First-principles data

AlSc2Mg (Fm-3m, #225) was studied in PET-OMAD-S (machine-learned potential) (remark: without LO-TO splitting), where its highest optical phonon frequency at Γ equals 282 cm^-1.
AlInPAs (Pmm2, #25) (under biaxial strain of +2% in the (001) plane) was studied in r²SCAN (remark: without LO-TO splitting), where its highest optical phonon frequency at Γ equals 386 cm^-1.
Within RPA@r²SCAN, SnCdSeO6 (P312, #149) is found to have a formation energy from the elements of -1.2 eV/atom.
Mg4ZnO5 (R-3m) (-1.6% biaxial strain in the (0001) plane) was studied in r²SCAN, where its mean κ_lat (T = 300 K) equals 18.06 W/m-K, its lattice thermal conductivity perpendicular to the c axis at 300 K equals 23.10 W/m-K, its lattice thermal conductivity κL along c at 300 K equals 7.985 W/m-K and its lattice thermal conductivity (κxx + κyy + κzz)/3 at 300 K with one isotope per element equals 19.39 W/m-K.
Within HISS+SOC, NbTaLi2Se6 (R3, #146) is found to have a hole effective mass mh* harmonically averaged over directions of 0.573 m_e, a polycrystalline shear modulus in the Voigt-Reuss-Hill approximation of 27.05 GPa, a Hill-averaged Young's modulus of 68.65 GPa, a maximum phonon frequency at Γ (simulation cell) of 314.1 cm^-1, a ΔE_mix vs. R3c LiTaSe3 and R3c LiNbSe3 of 0.249 meV per atom and a Poisson's ratio from the Hill-averaged bulk and shear moduli of 0.269.
In3Sc6CdMg2 (C2/m, #12) (under biaxial strain of -1.2% in the (100) plane) was studied in HISS, where its volume equals 22 Å³/atom.
Within LAK, SnCd4Se2Te3 (R3m, #160) is found to have a near-Fermi-level density of states (DOS, window half-width ≈ 0.2 eV) of 0.131 states/eV per atom.
Within HSE06, Cu2Mg2Ca3P4 (P-3m1, #164) (remark: without LO-TO splitting) is found to have a highest optical phonon frequency at Γ of 357 cm^-1.